- baddeleyite-type HfO2, tantalum–lutetium defect pair (Ta_Hf–Lu_Hf), charge -1, spin 1/2, about C1 symmetry, nucleus: Hf with 7 O at 2.01 to 2.27 Å, 3.39 Å from the atom with the most spin: r2SCAN on HSE06 geometries ∫(ρ↑ − ρ↓) dV over the atom's Voronoi cell 0.013 electrons
- anatase TiO2 in I41/amd, N on O's site next to N on O's site, charge +1, spin 1/2, about Cs symmetry, nucleus: Ti with 4 O at 1.88 to 1.93 Å and 2 N at 1.93 to 2.09 Å, 2.09 Å from the atom with the most spin: PBEsol on HSE06 geometries (remark: this charge is never the stable one) ∫(ρ↑ − ρ↓) dV over the atom's Voronoi cell 0.043 electrons
- diamond-cubic Ge in Fd-3m, cubic, substitutional gold impurity (Au_Ge), at the measured lattice, charge -2, spin 1/2, about Cs symmetry, nucleus: Ge with 4 Ge at 2.43 to 2.46 Å, 6.12 Å from the atom with the most spin: PBEsol on HSE06 geometries (remark: not a gapped ground state in this method; sensitive to the k-mesh) ∫(ρ↑ − ρ↓) dV over the atom's Voronoi cell 0.013 electrons
- HfSiO4 in I4_1/amd, tetragonal, phosphorus–aluminum defect pair (P_Si–Al_Si), charge +1, spin 1/2, about Cs symmetry, nucleus: Hf with 8 O at 2.10 to 2.33 Å, 2.33 Å from the atom with the most spin: HSE06 ∫(ρ↑ − ρ↓) dV over the atom's Voronoi cell -0.009 electrons, PAW-sphere p spin population of the atom -0.001 electrons, integrated d spin density inside the atomic PAW sphere -0.009 electrons
- 4H-SiC in P6_3mc, hexagonal, vanadium substitutional on silicon adjacent to a chlorine substitutional on carbon, 4H polytype, charge +1, spin 3/2, on the quasi-cubic site of C and the quasi-cubic site of Si, about Cs symmetry, nucleus: C with 4 Si at 1.87 to 1.89 Å, 5.9 Å from the atom with the most spin: r2SCAN on HSE06 geometries ∫(ρ↑ − ρ↓) dV over the atom's Voronoi cell 0.027 electrons
- HfZrO4 in Pc, Mg on Hf's site next to W on Hf's site, polar orthorhombic phase, Hf and Zr in alternate (001) planes, charge -1, spin 1/2, about C1 symmetry, nucleus: Hf with 7 O at 2.03 to 2.26 Å, 3.81 Å from the atom with the most spin: PBEsol on HSE06 geometries ∫(ρ↑ − ρ↓) dV over the atom's Voronoi cell 0.004 electrons
- diamond cubic Si in Fd-3m, C on Si's site next to Te on Si's site, charge +1, spin 1/2, about C3v symmetry, nucleus: C with 3 Si at 1.92 Å, part of the defect and with the most spin: PBEsol on HSE06 geometries (remark: sensitive to the k-mesh) ∫(ρ↑ − ρ↓) dV over the atom's Voronoi cell 0.254 electrons
- hexagonal La2O3 in P-3m1, trigonal, zinc substitutional on lanthanum (Zn_La), charge -2, spin 1/2, about Cs symmetry, nucleus: La with 7 O at 2.34 to 2.76 Å, 6.16 Å from the atom with the most spin: r2SCAN on HSE06 geometries (remark: this charge is never the stable one) ∫(ρ↑ − ρ↓) dV over the atom's Voronoi cell 0.003 electrons
- cassiterite (SnO2), indium substitutional on tin (In_Sn), charge 0, spin 1/2, about Cs symmetry, nucleus: Sn with 6 O at 1.99 to 2.15 Å, 2.15 Å from the atom with the most spin: r2SCAN on HSE06 geometries ∫(ρ↑ − ρ↓) dV over the atom's Voronoi cell -0.007 electrons
- zinc-blende GaAs, vacancy–magnesium defect pair (Vac_As–Mg_Ga), charge +1, spin 1/2, about C3v symmetry, nucleus: Ga with 4 As at 2.47 to 2.49 Å, 3.82 Å from the atom with the most spin, mean of 3 alike: DD-PBE0 on HSE06 geometries (remark: this charge is never the stable one; not fully relaxed) ∫(ρ↑ − ρ↓) dV over the atom's Voronoi cell 0.006 electrons
- sapphire (Al2O3), zinc–silicon defect pair (Zn_Al–Si_Al), charge -1, spin 1/2, about C1 symmetry, nucleus: O with 1 Si at 1.74 Å and 3 Al at 1.89 to 2.08 Å, 1.74 Å from the atom with the most spin: r2SCAN on HSE06 geometries (remark: this charge is never the stable one) ∫(ρ↑ − ρ↓) dV over the atom's Voronoi cell 0.052 electrons
- zircon (ZrSiO4), nitrogen–nitrogen defect pair (N_O–N_O), charge -1, spin 1/2, about C1 symmetry, nucleus: O with 1 Si at 1.62 Å and 2 Zr at 2.21 to 2.24 Å, 2.87 Å from the atom with the most spin: r2SCAN on HSE06 geometries (remark: this charge is never the stable one) ∫(ρ↑ − ρ↓) dV over the atom's Voronoi cell 0.016 electrons
- wurtzite AlN, lithium–hafnium defect pair (Li_Al–Hf_Al), charge 0, spin 1/2, about C1 symmetry, nucleus: Al with 4 N at 1.87 to 1.89 Å, 1.89 Å from the atom with the most spin, the lower in isotropic coupling's size of 2 such: PBEsol on HSE06 geometries ∫(ρ↑ − ρ↓) dV over the atom's Voronoi cell 0.001 electrons
- m-ZrO2, niobium–chlorine defect pair (Nb_Zr–Cl_O), charge +1, spin 1/2, on the O site with 3 Zr at a mean 2.09 Å, about C1 symmetry, nucleus: Nb with 6 O at 2.03 to 2.20 Å and 1 Cl at 2.37 Å, part of the defect and with the most spin: r2SCAN on HSE06 geometries ∫(ρ↑ − ρ↓) dV over the atom's Voronoi cell 0.704 electrons
- β-Si3N4, osmium substitutional on silicon (Os_Si), charge +2, spin 1, about Cs symmetry, nucleus: Os with 4 N at 1.81 to 1.89 Å, part of the defect and with the most spin: DD-PBE0 on HSE06 geometries (remark: the ground state is unsure) ∫(ρ↑ − ρ↓) dV over the atom's Voronoi cell 1.046 electrons